DFT results

Crystal & System & Functional & Remark & Result \\
\hline
cyclic adsorbate cyclo[C(CHC)CHCHCHCH] on a Co(0001) slab & - & optB88-vdW//rev-vdW-DF2 & the same calculation in rev-vdW-DF2 missed its lab check & E_f (vs. CH4(g), H2(g)) 7.05 eV \\
F_O defect in melt-quenched amorphous InGaZnO4 (quench rate: 3 K/ps) & E_F = E_CBM, chemical potentials from ½F2 and ½O2, O site with Zn–O bonds of 2.02 and 2.10 Å and In–O bonds of 2.07 and 2.12 Å before substitution & DFT (r2SCAN) & a learned potential made the glass; not checked against measurements; one site in one model; in a larger cell the conduction band may take its electrons; the ion has left its site, so it's more like an interstitial near a neutral vacancy & E_f (q = -1) 0.64 eV \\